r2SCAN run on Mg7Al [I4/mmm, #139] finished: unit-cell parameter a = 4.419 Å, lattice parameter c = 17.73 Å
LDA run on ordered In0.75Al0.25Sb [C2/m, #12], (100) facet, 7.0 Å film (remark: doubtful: it includes the strain energy of another functional's geometry) finished: E_surf = 0.57 J/m^2